optB86b-vdW run on Ta5Se2 in #139 finished: mass per unit volume = 13.43 g/cc, decomposition energy ΔE_d (compound minus competing phases) = 3 meV atom⁻¹, DOS at E_F = 0.64 per eV per atom
DFT (r2SCAN) run on Ru2Y2O7 in #227 finished: mass per unit volume = 6.25 g/cc, decomposition energy ΔE_d (compound minus competing phases) = -19 meV atom⁻¹, atomization energy per atom = 6.16 eV per atom
r2SCAN+rVV10 run on Zn5Al2S8 in I-4m2 finished: mass per unit volume = 3.56 g/cc, decomposition energy ΔE_d (compound minus competing phases) = 35 meV atom⁻¹, atomization energy per atom = 3.75 eV per atom
r2SCAN+rVV10 run on Sn7TiO16 in #47 finished: mass per unit volume = 6.65 g/cc, decomposition energy ΔE_d (compound minus competing phases) = 15 meV atom⁻¹, atomization energy per atom = 5.23 eV per atom
DFT (r2SCAN) run on AlLiSiO4 in #82, without spin polarization finished: mass per unit volume = 2.62 g/cc, atomization energy per atom = 6.00 eV per atom [measured: AlLiSiO4 (low eucryptite, trigonal): density 2.67 g/cm³ (293 K)]
DFT (r2SCAN) run on RuFeEr in #74 finished: mass per unit volume = 10.68 g/cc, decomposition energy ΔE_d (compound minus competing phases) = 11 meV atom⁻¹, DOS at E_F = 0.80 per eV per atom
DFT (r2SCAN) run on PdIr2 in #164 finished: mass per unit volume = 18.88 g/cc, decomposition energy ΔE_d (compound minus competing phases) = 75 meV atom⁻¹, atomization energy per atom = 6.04 eV per atom, DOS at E_F = 1.20 per eV per atom
DFT (r2SCAN) run on Rh2NiMg3 in #65 finished: mass per unit volume = 6.49 g/cc, decomposition energy ΔE_d (compound minus competing phases) = 14 meV atom⁻¹, atomization energy per atom = 3.81 eV per atom, DOS at E_F = 0.45 per eV per atom